Computed values

- HfZrS2Te2 (space group P2/m): optB88-vdW calculated band gap 0.00 eV
- Al5P2As2Sb (space group R3m): DFT-LDA hole effective mass (harmonic mean over directions) 0.280 m0